Calculated properties

LDA+U predicts that trigonal KMnVF6 [P312, no. 149] (ε_biax = -2% in the (0001) plane) has a net magnetization of 0.78 μB per atom.
DFT (LDA) predicts that CuCo5 [Cmmm] has a net magnetization of 1.30 μB per atom.
DFT-PBEsol predicts that monoclinic Mn4HgS4Te [Cm, no. 8] (keeping the Cd4HgS4Te lattice) has a net magnetization of 2.00 μB per atom.
DFT (r2SCAN) predicts that Fe2Pt5Zn [I4/mmm] (spins ferromagnetic) has a net magnetization of 0.93 μB per atom.
hybrid DFT (HSE06) gives CrPt2Ga [P4/mmm] a net magnetization of 0.00 μB per atom.
DFT (LDA) predicts that tetragonal TiMn2Ga5 [I4/mmm, no. 139] has a net magnetization of 0.61 μB per atom.
hybrid DFT (HSE06) gives orthorhombic In2CuMnS4 [Amm2, no. 38] a net magnetization of 0.53 μB per atom.
DFT-PBEsol predicts that rhombohedral LiFeC2O6 [R-3, no. 148] (remark: not the ground state) has a net magnetization of 0.50 μB per atom.